Computed values

| compound | symmetry | method | result |
|---|---|---|---|
| lithium hexafluoroiridate(IV) | P4$_2$/mnm | r2SCAN | saturation magnetization 0.12 T |
| Cu$_3$ErBa$_2$O$_6$ | P4/mmm | r2SCAN | ΔE to next VB (same spin) 0.00 eV |
| Zn$_2$Ca | P6$_3$/mmc | r2SCAN | elastic shear modulus 33.5 GPa; E 83.5 GPa; Poisson's ratio 0.24; crystallographic density D$_x$ 4.86 g/cc; incompressibility K 54.5 GPa; A$_U$ 0.14 |
| Zr$_2$EuPbO$_6$ | Imm2 | r2SCAN shifted to the HSE06 gap | refractive index in the long-wavelength limit 2.27; high-frequency dielectric constant ε$_∞$ 5.17; refractive index at a wavelength of 589 nm 2.53; long-wavelength Δn 0.019; optical anisotropy Δn (589 nm) 0.022; direct absorption onset at α = 1 μm⁻¹ 1.94 eV |